First-principles data

InGa2AlS6 (space group C2/c) by r2SCAN meta-GGA -> calculated largest spacing between adjacent energy levels near the Fermi level 1.748 eV, calculated energy separation between the highest filled and lowest empty states 1.748 eV
CaAl2O4 (space group P21/m, No. 11), phosphorus incorporated on the aluminum sublattice (PAl) (site 1 of 2), 1 out of 8 by DD-RSH-CAM -> calculated largest spacing between adjacent energy levels near the Fermi level 5.962 eV, calculated energy separation between the highest filled and lowest empty states 5.962 eV